Computed values

An In atom (with a share of the trapped electrons; neighbours O at 2.13, 2.15, 2.21, 2.40 and 2.43 Å; nearest metal In at 2.84 Å; 3.62 Å from the defect) at interstitial H (charge -1; as a hydroxyl; nearest metals Zn at 2.4 Å, Zn at 2.5 Å, In at 2.6 Å, Zn at 3.0 Å and Ga at 3.4 Å) in amorphous InGaZnO4 was studied in HSE06 ΔSCF on r2SCAN geometries (remark: not checked against measurements; a learned potential made the glass; metals trap two of the electrons, and in HSE06 such forms are almost never as stable as charge +1; without the cell's charged background, about 0.2 eV higher per unit of positive charge), where its In 3d core-level shift (CLS) from the mean In binding energy in the pristine film equals -0.37 eV.
An S atom (in CH3O3S; bonded to 3 O and C) of reacted MeSO3H (split into CH3O3S (on Si) and H (on O)) on dried amorphous SiO2, with strained, exposed Si and 1.4 free OH per nm² (coverage 0.69 per nm²) was studied in r2SCAN ΔSCF on r2SCAN+rVV10 geometries (remark: not checked against measurements; one small patch, and a learned potential made the glass; the surface is metastable, as it has a lower form; other products may be lower), where its S 2p3/2 binding energy shift with respect to S bound to 3 O and one C in gaseous methanesulfonic acid equals 0.05 eV, its initial-state part of the S 2p3/2 shift (relative to S bonded to 3 O and C in gaseous MeSO3H) equals 0.91 eV and its final-state (screening) part of the S 2p3/2 shift (relative to S bonded to 3 O and C in gaseous MeSO3H) equals -0.86 eV.